* ScGaN2 [Pmmn]: GGA-PBEsol average high-frequency dielectric constant 9.150, directionally averaged long-wavelength refractive index 3.025